Computed values

* rutile GeO2, V_Ge-mediated Sn_Ge diffusion, path: the lowest for long-range travel along one line, charge -4: PBEsol (remark: a rival form or path lies close; not checked against measurements) lowest principal value of the saddle's elastic dipole less the ground state's orientation average (positive if it expands the crystal) -11.1 eV, middle principal value of the saddle's elastic dipole less the ground state's orientation average (positive if it expands the crystal) -6.7 eV, highest principal value of the saddle's elastic dipole less the ground state's orientation average (positive if it expands the crystal) 18.2 eV